When an O atom (neighbours Ga at 1.83 Å (which has 4 O), Zn at 1.90 Å (3 O), In at 2.07 Å (6 O); 2.95 Å from the defect) at an O vacancy holding one H (charge -1; as H on metal; the missing O was bonded to 2 Ga and 2 Zn; nearest metals Ga at 1.8 Å, Zn at 2.5 Å, Ga at 2.9 Å, In at 3.3 Å and Zn at 3.5 Å) in reduced-density amorphous InGaZnO4 (ρ = 5.24 g cm⁻³) is calculated with r2SCAN meta-GGA (remark: such values missed their lab check; a learned potential made the glass; it may ionize in a larger cell; metals trap two of the electrons, and in HSE06 such forms are almost never as stable as charge +1; includes a lasting rearrangement of the glass), the oxygen-17 quadrupolar coupling C_Q is 4.15 MHz and the EFG tensor asymmetry is 0.47.